Simulation summary

C36H34CoN2O6 (P-1, no. 2) by r²SCAN+rVV10 -> elastic tensor component C24 -0.6 GPa, elastic tensor component C25 0.1 GPa, elastic tensor component C26 2.9 GPa, elastic tensor component C34 12.5 GPa, elastic tensor component C35 10.5 GPa, elastic tensor component C36 6.5 GPa
AlRu4Si3 (I4/mmm, no. 139) by r²SCAN -> elastic tensor component C11 432 GPa, elastic tensor component C12 235 GPa, elastic tensor component C13 144 GPa, elastic tensor component C33 510 GPa, elastic tensor component C44 94.2 GPa, elastic tensor component C66 190 GPa
Zn4Pt2LaCa (Amm2, no. 38) by r²SCAN -> elastic tensor component C44 25.8 GPa, elastic tensor component C55 22.6 GPa, elastic tensor component C66 47.3 GPa
Mg2Ca2As3 (C2/m, no. 12) by r²SCAN -> elastic tensor component C46 -4.2 GPa
AuPt2Ru (R-3m, no. 166) by r²SCAN -> elastic tensor component C11 383 GPa, elastic tensor component C12 195 GPa, elastic tensor component C13 169 GPa, elastic tensor component C33 334 GPa, elastic tensor component C44 47.0 GPa, elastic tensor component C14 10.2 GPa
Pr(NH2SO3)3·2H2O (P-1) by r²SCAN+rVV10 -> elastic tensor component C11 61.8 GPa, elastic tensor component C12 10.5 GPa, elastic tensor component C13 20.3 GPa, elastic tensor component C22 38.8 GPa, elastic tensor component C23 23.1 GPa, elastic tensor component C33 69.2 GPa
Cu2Sc7Te2 (Imm2, no. 44) by r²SCAN -> elastic tensor component C11 111 GPa, elastic tensor component C12 56.7 GPa, elastic tensor component C13 51.1 GPa, elastic tensor component C22 128 GPa, elastic tensor component C23 49.0 GPa, elastic tensor component C33 113 GPa
CdXeF10B2 (P2_1/c, no. 14) by r²SCAN+rVV10 -> elastic tensor component C11 32.2 GPa, elastic tensor component C12 19.5 GPa, elastic tensor component C13 16.6 GPa, elastic tensor component C22 63.2 GPa, elastic tensor component C23 20.1 GPa, elastic tensor component C33 36.9 GPa
VNi2Te3 (P2_1/m, no. 11) by r²SCAN+rVV10 -> elastic tensor component C11 40.4 GPa, elastic tensor component C12 21.6 GPa, elastic tensor component C13 23.6 GPa, elastic tensor component C22 82.8 GPa, elastic tensor component C23 21.9 GPa, elastic tensor component C33 87.0 GPa
Ca2GeSe3 (Immm) by r²SCAN+rVV10 -> elastic tensor component C11 102 GPa, elastic tensor component C12 17.4 GPa, elastic tensor component C13 48.5 GPa, elastic tensor component C22 137 GPa, elastic tensor component C23 17.9 GPa, elastic tensor component C33 104 GPa
MnAgO3 (P-1, no. 2) by r²SCAN+U -> elastic tensor component C24 12.7 GPa, elastic tensor component C25 -0.7 GPa, elastic tensor component C26 3.4 GPa, elastic tensor component C34 19.8 GPa, elastic tensor component C35 -11.6 GPa, elastic tensor component C36 13.9 GPa
Co2Ge3 (C2/c, no. 15) by r²SCAN -> elastic tensor component C11 238 GPa, elastic tensor component C12 89.6 GPa, elastic tensor component C13 120 GPa, elastic tensor component C22 145 GPa, elastic tensor component C23 105 GPa, elastic tensor component C33 218 GPa